First-principles data

DFT (PBEsol) gives Pb2ZrSnO6 (space group Pmm2) (+1.2% biaxial strain in the (010) plane) an a of 4.158 Å, a unit cell dimension b of 8.114 Å, a c lattice constant of 4.243 Å, a mass density of 8.356 g cm⁻³, a mean nearest-neighbour distance of 2.130 Å and a shortest Zr–X distance (X in the first shell) of 1.982 Å. DFT (PBEsol) predicts that MgPbBi2 (space group P4/mmm) (-1.2% biaxial strain in the (001) plane) has an a of 3.975 Å, a c lattice constant of 7.052 Å, a mass density of 9.678 g cm⁻³, a mean nearest-neighbour distance of 3.270 Å, a shortest Pb–X distance (X in the first shell) of 3.402 Å and a distance from Pb to its farthest first-shell neighbor of 3.526 Å. DFT-LDA predicts that CdHgSSe (space group P3m1) (+1% biaxial strain in the (0001) plane) has an a of 4.223 Å, a c lattice constant of 6.783 Å, a mass density of 6.721 g cm⁻³, a mean nearest-neighbour distance of 2.550 Å, a shortest Se–X distance (X in the first shell) of 2.611 Å and a distance from Se to its farthest first-shell neighbor of 2.625 Å. DFT (r2SCAN) predicts that ordered Sc0.6Al0.4N (space group C2/m) (-3% biaxial strain in the (100) plane) has an a of 10.19 Å, a unit cell dimension b of 2.988 Å, a c lattice constant of 7.302 Å, a mass density of 4.383 g cm⁻³, a mean nearest-neighbour distance of 2.088 Å and a shortest N–X distance (X in the first shell) of 2.032 Å.